Computed values

ordered Ge0.25Si0.75 in P-4m2, tetragonal, Pt-for-Si substitution, at the 1c lattice site of an ordered alloy, surrounded by 4 silicon atoms averaging 2.36 Å from the site
functional: G₀W₀@r2SCAN + r2SCAN relaxation energies
remark: spin-orbit coupling matters here, and is left out; less sure for a partly filled d or f shell; not converged with the cell's size; not checked against measurements
(+1/0) thermodynamic transition level above the valence band edge: 0.33 eV
acceptor ionization energy (0/-1): 0.73 eV